At the HSE06 level, a Cl-on-F substitution (Cl_F) in TlMnAlF6 (P312) (substituted fraction x = 1/18) shows a lattice constant a of 5.424 Å, a lattice constant c of 6.151 Å, a mean distance from the doped site to its nearest neighbour of 2.480 Å and a change in volume per atom of 3.253 %.
According to HSE06, a Cu-on-Ga substitution (Cu_Ga) in YRhInGa4 (P4/mmm) (substituted fraction x = 1/16) has a density of states within about 0.4 eV of the Fermi level of 0.249 states/eV per atom.
According to PBEsol, a neutral missing Ti atom (V_Ti) (site 2 of 3) in Ti5O (C2/c) (36-atom host supercell, Ti-rich regime) has a defect formation energy of 2.68 eV.
At the HSE06 level, the (110) surface plane of CuMoO4 (Cmcm) (9.6 Å slab) (remark: doubtful) shows an ionization energy of 6.13 eV.
At the HSE06 level, CaZnTeO5 (C2/c) shows a volume of 13.1 Å³/atom.
At the r2SCAN+D4 level, neutral Zn on the Te site (Zn_Te) in ZnTe (P-3m1) (36-atom host supercell, Zn-rich regime) shows a defect formation energy of 2.57 eV.
According to LDA, PtSeS (P3m1) has a density of states within about 0.4 eV of the Fermi level of 0.185 states/eV per atom.
At the PET-OMat-S (machine-learned potential) level, MnFe2Ni3 (P4/mmm) shows a volume of 11.3 Å³/atom.
According to vdW-DF-cx, a neutral missing Ti atom (V_Ti) (site 2 of 2) in Ti5TaIr2 (P-4m2) (pure-element reservoirs, 32-atom supercell) (remark: doubtful: it includes the strain energy of another functional's geometry) has a defect formation energy of 3.05 eV.
At the HISS level, the (100) surface plane of CsBi2F7 (Cmmm) (14.5 Å slab) (remark: doubtful: it includes the strain energy of another functional's geometry) shows a surface energy of 0.24 J/m2.
At the HSE06 level, the (100) surface of SrGaAlSe4 (P4/nbm) (11.5 Å film) shows a calculated smallest direct gap of 3.182 eV.
According to HISS, TaPd6Te (P4/mmm) has a density of states within about 0.4 eV of the Fermi level of 0.327 states/eV per atom.
At the HSE03 level, a sheet of MnTeMoO6 (P21212) (2 layers) (remark: not the ground state) shows an electron affinity of 4.72 eV.
At the HSE06 level, a Ga-on-Al substitution (Ga_Al) in perovskite Ti3AlC (substituted fraction x = 1/8) shows a density of states within about 0.4 eV of the Fermi level of 0.446 states/eV per atom.
According to optB88-vdW, TiNi2Al3 (P4/mmm) has a density of states within about 0.4 eV of the Fermi level of 0.553 states/eV per atom.
At the PBEsol level, a (010) slab of Mn3Fe2Co (roughly 8 angstroms thick, using the ordered phase's crystallographic axes, outermost manganese atoms replaced by platinum) (remark: doubtful: the cells may be in different spin or electronic states, so their differences needn't come from the stated change) shows a net moment of 1.40 μB/atom.
According to PBEsol, Ge substituting for Ti in rock-salt TiC (Fm-3m) (1 in 16) has a substitution energy of 5.94 eV.
According to LDA, Ca3Au6Si2Ge4 (Fmm2) (remark: doubtful: it includes the strain energy of another functional's geometry) has an energy of formation of -0.52 eV/atom.
According to r2SCAN, the (11-20) surface plane of YNiCuZn (R3m) (6.2 Å slab) has a work function of 3.96 eV.
At the M11 level, neutral Al on the In site (Al_In) in ScInAlN3 (C2/c) (36-atom host supercell) shows a calculated widest gap near the Fermi level of 8.265 eV and a calculated gap between filled and empty levels of 8.265 eV.
At the r2SCAN+D3(BJ) level, the (100) surface of Mg3Zn2 (Immm) (6.6 Å film) shows a calculated band gap of 0.00 eV.
At the SevenNet-0 (machine-learned potential) level, ordered Mg0.5Hg0.5I (P63/mmc) shows an energy of formation of -0.86 eV/atom.
At the r2SCAN+SOC level, La2PtPdP2 (P-6m2) shows a density of states within about 0.4 eV of the Fermi level of 0.330 states/eV per atom.
According to vdW-DF-cx, Sn substituting for As in ZrNi5As (P4/mmm) (1 in 4) (remark: doubtful: it includes the strain energy of another functional's geometry) has a substitution energy of 0.97 eV.